First-principles data

Formula & System & Functional & Remark & Initial-state shift in the 1s binding energy of one nitrogen atom caused by the defect centered 0.0 Å away [eV] & Initial-state shift in the 1s binding energy of one nitrogen atom caused by the defect centered 1.6 Å away [eV] & Initial-state shift in the 2p binding energy of one silicon atom caused by the defect centered 1.7 Å away [eV] & Initial-state shift in the 2p binding energy of one silicon atom caused by the defect centered 1.8 Å away [eV] & Initial-state shift in the 1s binding energy of one nitrogen atom caused by the defect centered 2.7 Å away [eV] & Initial-state shift in the 1s binding energy of one nitrogen atom caused by the defect centered 2.8 Å away [eV] \\
\hline
Si3N4 on polar-face GaN & N dangling bond (backed by two Si) (charge +1; 3.6 Å into the amorphous Si3N4 from the interface at the Ga face (0001) of GaN; nearest its centre are N at 0.0 Å, N at 1.6 Å and Si at 1.7 Å) in a stack & PBEsol on HSE06 geometries & atoms' shifts narrowly missed their lab check; one small model of the interface & 1.96 & 3.14 & 0.82 & 1.01 & 0.68 & 0.61 \\